Calculated properties

crystal, space group, case, theory, average volume per atom [Å³ per atom]
Bi₂Sn₃As₆, #160, -, r2SCAN+SOC, 25.4
Y₂ScInN₄, #123, +3% biaxial strain in the (001) plane, DFT (r2SCAN), 14.0
InGa6As4Sb3, Cm, -, MACE-MPA-0 (machine-learned potential), 27.1
Ca₂Sn₃Al, #1, -, DFT-PBEsol, 26.0